DFT results

Co3Ge2 (space group P-6m2, no. 187) / GGA-PBE / net magnetic moment μ: 0.4 μB/atom